Computed values

When Zr5Sn3S (space group P63/mcm, #193) is calculated with DFT (r2SCAN), the magnetization M is 0.0 μB/atom. We ran HSE06, of the electrons alone, at long wavelengths on CaZn2Ti2Nb2O12 (space group R-3, #148) and found that its birefringence is 0.300 and its index of refraction is 2.087. When Cs3AlO3 (space group P21/c, #14) is calculated with DFT (r2SCAN), the volume per atom is 24 Å3/atom. When Na2HgSiO4 (space group I-4, #82) is calculated with DFT (r2SCAN), the formation energy from the elements is -2.0 eV atom⁻¹. We ran DFT (r2SCAN) on K4Zn7Sn6Sb10 (space group R3m, #160) and found that its highest principal lattice thermal conductivity (LTC) at room temperature from an r2SCAN phonon BTE calculation is 0.94 W/m-K. When CuZnVO4 (space group R-3, #148) is calculated with r2SCAN+U, the shear modulus G is 19 GPa and the Young's modulus E is 54 GPa. We ran DFT-PBEsol on the (107) facet of Cs2K3O (space group Immm, #71) and found that its surface energy σ is 0.1 J/m². We ran DFT (r2SCAN) on Y2Mg2Zn15 (space group R-3m, #166) and found that its bulk elastic modulus is 86 GPa. When the (102) surface of Ca2V2O7 (space group P-1) is calculated with DFT (r2SCAN), the surface energy σ is 0.6 J/m². When Au2Si (space group Fm-3m) is calculated with DFT-PBEsol, the mass per unit volume is 13.31 g/cm³, the decomposition energy (negative if stable) is 27 meV per atom and the DOS(E_F) is 0.37 per eV per atom. When the (021) facet of Na2Mo2O7 (space group C2/m, #12) is calculated with DFT (r2SCAN), the surface energy σ is 0.3 J/m². We ran DFT (r2SCAN) on InSnO2 (space group I4mm) and found that its width of the transparency window above the lowest plasmon is 0.00 eV, its width of the photon-energy interval showing hyperbolic behaviour is 0.74 eV, its chroma in the L*a*b* color space is 14, its CIELAB lightness is 40, its colour coordinate a* is 3 and its color coordinate b* is -13. When 2H ε-GaSe is calculated with a model fitted to full electron-phonon transport (PBEsol, on bands fitted to HSE06's, with spin-orbit coupling), the optimised power factor S²σ for hole doping (directional mean, model calibrated on full matrix elements) is 7.1 μW/(cm K²). When GaVO4 (space group P2/c, #13) is calculated with HSEsol, the volume per atom is 16 Å3/atom. We ran r2SCAN+rVV10 on BiSbTe3 (space group P21/m, #11) and found that its magnetization M is 0.0 μB/atom. We ran DFT (r2SCAN) on Sc2ZrMo2C5 (space group R3m, #160) and found that its volume per atom is 12 Å3/atom. When KMgSb (space group P4/nmm, #129) is calculated with r2SCAN+rVV10, the bulk elastic modulus is 27 GPa. When Ni2CrWO8 (space group Pmmn) is calculated with DFT (r2SCAN), the magnetization M is 0.0 μB/atom. We ran r2SCAN+U on TiVO3 (space group C2/m, #12) and found that its magnetization M is 0.0 μB/atom. When CuZn2Au3Si2Te8 (space group P2) is calculated with Boltzmann equation in r2SCAN (remark: relaxed again to an a axis 6% shorter than its try's), the r2SCAN BTE coherent share of κ_lat at room temperature is 11.93 %, the lattice thermal conductivity anisotropy ratio κ_max/κ_min at room temperature (BTE, r2SCAN) is 2.82, the lowest directional κ_L at room temperature (r2SCAN, phonon BTE) is 0.34 W/m-K, the mean phonon Γ/ω at room temperature (r2SCAN BTE) is 3.34 % and the r2SCAN BTE lattice thermal conductivity at room temperature, averaged over x, y and z is 0.61 W/m-K. We ran r2SCAN+rVV10 on Ti6PbTe (space group Pm-3, #200) (remark: the magnetic order is undecided) and found that its largest atom-resolved magnetic moment is 0.57 μ_B, its magnetization is 0.40 T, its abs(P(E_F)) is 6 % and its E(lowest non-FM order) − E(FM) is 4 meV per magnetic atom. We ran hybrid DFT (HSE06) on λ-LaBO3 and found that its formation energy from the elements is -3.2 eV atom⁻¹. We ran DFT-PBEsol on the (108) facet of Os4AlSi3 (space group P4/mmm, #123) and found that its E_vac − E_F is 5.1 eV. We ran DFT (r2SCAN) on La2Y (space group Cmcm, #63) and found that its volume per atom is 36 Å3/atom.